Task: estimate the PBEsol+U+V (U and V by linear response) result for Ca2CrVO6 [Ima2] (element: Cr).
Answer: band gap by PBEsol+U+V 2.92 eV

Q: What does PBEsol+U+V (U and V by linear response) give for FeVO3 [R-3] (element: V)?
A: The band gap by PBEsol+U+V is 2.61 eV.

Task: estimate the PBEsol+U+V (U and V by linear response) result for CsVCl3 [P63/mmc] (element: V).
Answer: band gap by PBEsol+U+V 4.92 eV

Task: estimate the PBEsol+U+V (U and V by linear response) result for Cs7Cu2Cl11 [P-1] (element: Cu).
Answer: band gap by PBEsol+U+V 0.88 eV

Q: What does PBEsol+U+V (U and V by linear response) give for Li3Fe2P3O8 [Pm] (element: Fe)?
A: The band gap by PBEsol+U+V is 2.74 eV.

Q: What does PBEsol+U+V (U and V by linear response) give for monoclinic NaNiO2 (element: Ni)?
A: The band gap by PBEsol+U+V is 0.93 eV.

Q: What does PBEsol+U+V (U and V by linear response) give for YFe2AsF4 [C2/m] (element: Fe)?
A: The band gap by PBEsol+U+V is 1.94 eV.

Task: estimate the PBEsol+U+V (U and V by linear response) result for CaCu2F7 [C2/c] (element: Cu).
Answer: band gap by PBEsol+U+V 1.49 eV

Task: estimate the PBEsol+U+V (U and V by linear response) result for La2CuRhO6 [R-3] (element: Cu).
Answer: band gap by PBEsol+U+V 1.14 eV

Task: estimate the PBEsol+U+V (U and V by linear response) result for RbFeO2 [P212121] (element: Fe).
Answer: band gap by PBEsol+U+V 3.43 eV

Task: estimate the PBEsol+U+V (U and V by linear response) result for RbMn2P2H [I4mm] (element: Mn).
Answer: band gap by PBEsol+U+V 0.78 eV

Task: estimate the PBEsol+U+V (U and V by linear response) result for CoMnF6 [R-3] (element: Co).
Answer: band gap by PBEsol+U+V 3.37 eV

Task: estimate the PBEsol+U+V (U and V by linear response) result for MnWCl5 [P-6] (element: W).
Answer: band gap by PBEsol+U+V 3.43 eV